With PBEsol, we obtain for Br2ClF4ILi4 [Amm2, No. 38] (remark: doubtful) a directionally averaged hole effective mass (harmonic mean) of 1.012 m_e.
Calculations on Bi2O6PbSn [R-3, No. 148] with TM (remark: doubtful) yield a directionally averaged hole effective mass (harmonic mean) of 1.173 m_e.
Calculations on BaSe3 [Cmcm, No. 63] with r2SCAN yield a directionally averaged hole effective mass (harmonic mean) of 0.413 m_e, a GH of 8.53 GPa, a Young's modulus (Voigt–Reuss–Hill average) of 22.45 GPa, a ν (Hill average) of 0.315 and an aggregate compressional wave velocity VP of 2.641 km/s.
Calculations on Cs2I4InLi [P2/m, No. 10] with r2SCAN (remark: doubtful) yield a directionally averaged hole effective mass (harmonic mean) of 0.894 m_e.
With PBEsol, we obtain for As2BaCaCd [Cmc21, No. 36] a directionally averaged hole effective mass (harmonic mean) of 0.209 m_e, a GH of 29.04 GPa, a Young's modulus (Voigt–Reuss–Hill average) of 71.89 GPa, a ν (Hill average) of 0.238 and an aggregate compressional wave velocity VP of 3.979 km/s.
With PBEsol, we obtain for HgPb3Se3Te [R3m, No. 160] a directionally averaged hole effective mass (harmonic mean) of 0.413 m_e, a GH of 10.37 GPa, a Young's modulus (Voigt–Reuss–Hill average) of 27.34 GPa, a c11 of 66.55 GPa and a c12 of 47.03 GPa.
With PBEsol, we obtain for AlGa3O12Y4 [P-1, No. 2] (remark: doubtful) a directionally averaged hole effective mass (harmonic mean) of 1.152 m_e.
Calculations on BrI3MgZn [P1, No. 1] with r²SCAN+D3(BJ) (remark: doubtful) yield a directionally averaged hole effective mass (harmonic mean) of 1.486 m_e.
Calculations on N2OScTa [Fmm2, No. 42] with r2SCAN (remark: doubtful) yield a directionally averaged hole effective mass (harmonic mean) of 1.249 m_e.
With r2SCAN, we obtain for Cu2O3Si [Cmc21, No. 36] (remark: doubtful) a directionally averaged hole effective mass (harmonic mean) of 1.405 m_e, a GH of 22.65 GPa, a Young's modulus (Voigt–Reuss–Hill average) of 60.54 GPa, a ν (Hill average) of 0.336 and an aggregate compressional wave velocity VP of 4.593 km/s.
With r²SCAN+rVV10, we obtain for half-Heusler BiCoHf a directionally averaged hole effective mass (harmonic mean) of 0.370 m_e.
Calculations on Br6CsIrKRb [F-43m, No. 216] with r2SCAN yield a directionally averaged hole effective mass (harmonic mean) of 2.593 m_e and a frequency of the highest optical mode at Γ in the computed cell of 220.2 cm-1.